First-principles data

Sn2Si2CGe3 (space group Pmm2) by GGA-PBEsol → near-Fermi-level density of states (DOS, window half-width ≈ 0.2 eV) 0.155 states/eV per atom, Hill shear modulus 39.32 GPa, Young's modulus (Voigt–Reuss–Hill average) 101.0 GPa, Voigt-Reuss-Hill Poisson ratio ν_VRH 0.284, empirical Vickers hardness estimate 5.937 GPa, polycrystalline longitudinal sound velocity 5.044 km/s
CoCa3C4 (space group C2/m) by PBEsol+SOC → near-Fermi-level density of states (DOS, window half-width ≈ 0.2 eV) 0.317 states/eV per atom
InBi (space group F-43m) by r²SCAN → near-Fermi-level density of states (DOS, window half-width ≈ 0.2 eV) 0.049 states/eV per atom
Y3Rh2Ag (space group P4/mmm) by SOGGA (remark: doubtful) → near-Fermi-level density of states (DOS, window half-width ≈ 0.2 eV) 0.723 states/eV per atom
Ta5Ru (space group Cmmm) by r²SCAN+SOC → near-Fermi-level density of states (DOS, window half-width ≈ 0.2 eV) 0.786 states/eV per atom
AuAsTe4 (space group C2/m), under 1.5 GPa pressure by optB88-vdW → near-Fermi-level density of states (DOS, window half-width ≈ 0.2 eV) 0.503 states/eV per atom
K3NaN4Br2 (space group Cm) by HSEsol → near-Fermi-level density of states (DOS, window half-width ≈ 0.2 eV) 0.299 states/eV per atom
NbZr2 (space group I4/mmm), in the unit cell of Ta2Nb by WC → near-Fermi-level density of states (DOS, window half-width ≈ 0.2 eV) 1.469 states/eV per atom, ⟨v_F⟩ 4.139 10⁵ m/s
RuRhAl2 (space group Fm-3m), on the lattice of RuNiAl2 by LDA (VWN) → near-Fermi-level density of states (DOS, window half-width ≈ 0.2 eV) 0.280 states/eV per atom, ⟨v_F⟩ 8.276 10⁵ m/s
Fr2ZnF5 (space group P4/mmm), +2% uniaxial strain along [110] by r²SCAN+SOC (remark: doubtful: the average over energy may be far from the value at the Fermi level itself, and can even change the other way) → near-Fermi-level density of states (DOS, window half-width ≈ 0.2 eV) 0.885 states/eV per atom
Sn2PbFe3 (space group P6/mmm) by LDA (VWN) (remark: not the ground state) → near-Fermi-level density of states (DOS, window half-width ≈ 0.2 eV) 0.989 states/eV per atom, spin polarization near the Fermi level -25.50 %, maximum local spin moment 1.783 Bohr magnetons
Nb2Ti3Ir (space group R-3m), on the lattice of Zr2Ti3Ir by HSE → near-Fermi-level density of states (DOS, window half-width ≈ 0.2 eV) 0.632 states/eV per atom
Hf4C2SbP (space group P-6m2) by r²SCAN → near-Fermi-level density of states (DOS, window half-width ≈ 0.2 eV) 0.439 states/eV per atom
PdTa (space group P4/nmm) by BLYP → near-Fermi-level density of states (DOS, window half-width ≈ 0.2 eV) 0.701 states/eV per atom, ⟨v_F⟩ 3.887 10⁵ m/s
ZrHfNbN3 (space group P3m1), -1.5% biaxial strain in the (0001) plane by r²SCAN+SOC → near-Fermi-level density of states (DOS, window half-width ≈ 0.2 eV) 0.333 states/eV per atom, energy relative to the unstrained structure 7.642 meV/atom, average in-plane stress (tensile positive) -7.158 GPa
In4SbN3 (space group Pm-3m) by LAK → near-Fermi-level density of states (DOS, window half-width ≈ 0.2 eV) 0.446 states/eV per atom
Ga2Pt2Ba (space group I4/mmm) by revTPSS → near-Fermi-level density of states (DOS, window half-width ≈ 0.2 eV) 0.531 states/eV per atom
Nb8Tl (space group Fmmm), on the lattice of Nb8Al by mBEEF → near-Fermi-level density of states (DOS, window half-width ≈ 0.2 eV) 0.859 states/eV per atom
ZnZr2ScN (space group P4/mmm) by rev-vdW-DF2 → near-Fermi-level density of states (DOS, window half-width ≈ 0.2 eV) 0.468 states/eV per atom
TiCuB (space group Cmcm), -2.25% biaxial strain in the (001) plane by r²SCAN+D3(BJ) → near-Fermi-level density of states (DOS, window half-width ≈ 0.2 eV) 0.316 states/eV per atom, energy relative to the unstrained structure 14.16 meV/atom, average in-plane stress (tensile positive) -9.813 GPa
MoNb (space group C2/m) by GGA-PBEsol → near-Fermi-level density of states (DOS, window half-width ≈ 0.2 eV) 0.630 states/eV per atom, Hill shear modulus 85.65 GPa, Young's modulus (Voigt–Reuss–Hill average) 228.7 GPa, orientationally averaged unscreened plasma frequency 7.454 eV, orientationally averaged ρλ figure of merit 7.081 10⁻¹⁶ Ω m², Voigt-Reuss-Hill Poisson ratio ν_VRH 0.335
AlNb5 (space group Cmmm) by r²SCAN+SOC → near-Fermi-level density of states (DOS, window half-width ≈ 0.2 eV) 0.860 states/eV per atom
NiIr4 (space group R-3m) by AM05 → near-Fermi-level density of states (DOS, window half-width ≈ 0.2 eV) 1.208 states/eV per atom
ordered CdGe0.5Si0.5Bi2 (space group I-4) by r²SCAN+D3(BJ) → near-Fermi-level density of states (DOS, window half-width ≈ 0.2 eV) 0.051 states/eV per atom